Calculated properties

compound  symmetry  case  functional  remark  result
monoclinic Pb6Se5  C2/m  -  r2SCAN+rVV10  has imaginary modes  most imaginary phonon frequency -17 cm-1
hexagonal CdLiBO3  -  CB electrons  HSE06 with spin–orbit coupling  -  Seebeck coefficient at 900 K (doping 1e+18 per cm³) -546 μV/K; Seebeck coefficient at 900 K (doping 1e+19 per cm³) -349 μV/K; Seebeck coefficient at 900 K (doping 1e+20 per cm³) -165 μV/K
monoclinic BaGeV2O8  C2/m  -  r2SCAN  -  strongest infrared line 757 cm-1; strongest infrared line's intensity 2988 km/mol; total infrared intensity 10598 km/mol; highest polar longitudinal frequency 1013 cm-1
AgCuGa2O4  P-6m2  at 300 K  r2SCAN  -  lattice thermal conductivity (a) 20 W/(m K); lattice thermal conductivity (b) 20 W/(m K); lattice thermal conductivity (c) 28 W/(m K)
tetragonal Hf3GeO8  I-42m  -  r2SCAN  -  rms displacement along one axis at 298 K (Hf) 0.062 Å; rms displacement along one axis at 298 K (Ge) 0.060 Å; rms displacement along one axis at 298 K (O) 0.078 Å
monoclinic TeSe2  C2  CB electrons  HSE06 with spin–orbit coupling  -  Seebeck coefficient at 600 K (doping 1e+18 per cm³) -461 μV/K; Seebeck coefficient at 600 K (doping 1e+19 per cm³) -273 μV/K; Seebeck coefficient at 600 K (doping 1e+20 per cm³) -147 μV/K; Seebeck coefficient at 600 K (doping 1e+21 per cm³) -97 μV/K
Pb(OH)Br  Pnma  -  r2SCAN  -  mean phonon frequency (Pb) 66 cm-1; mean phonon frequency (O) 358 cm-1; mean phonon frequency (H) 1587 cm-1; mean phonon frequency (Br) 76 cm-1
cubic PbRbCl3  -  CB electrons  r2SCAN with spin–orbit coupling  -  highest power factor over relaxation time (with a coefficient of at least 100 microvolt per K, 900 K) 9.5 ×10¹⁰ W/(m K² s)
orthorhombic SnCa2Te3  Immm  -  r2SCAN+rVV10  -  vibrational free energy (50 K) 19 meV/atom; vibrational free energy (100 K) 12 meV/atom; vibrational free energy (200 K) -17 meV/atom; vibrational free energy (298 K) -57 meV/atom; vibrational free energy (600 K) -225 meV/atom; vibrational free energy (1000 K) -507 meV/atom
Ba3SrCa2W2O12  P1  holes  r2SCAN with spin–orbit coupling  -  Seebeck coefficient at 300 K (doping 1e+18 per cm³) 765 μV/K; Seebeck coefficient at 300 K (doping 1e+19 per cm³) 567 μV/K; Seebeck coefficient at 300 K (doping 1e+20 per cm³) 368 μV/K; Seebeck coefficient at 300 K (doping 1e+21 per cm³) 171 μV/K
orthorhombic GaSm3O6  Cmc21  300 K  r2SCAN  -  lattice thermal conductivity 5.1 W/(m K); isotopically pure lattice thermal conductivity 5.2 W/(m K); lattice thermal conductivity in 100 nm grains 3.1 W/(m K); lattice thermal diffusivity 2.2 mm²/s; isochoric heat capacity 2.34 MJ/(m³ K); heat capacity weighted anharmonic linewidth percent of frequency 2.0
La4O4S3  Amm2  -  r2SCAN  -  highest phonon frequency 539 cm-1; highest longitudinal phonon frequency at gamma 522 cm-1; mean phonon frequency 238 cm-1; Debye temperature of the mean phonon frequency 457 K; widest phonon gap 0 cm-1; zero point energy 44.3 meV/atom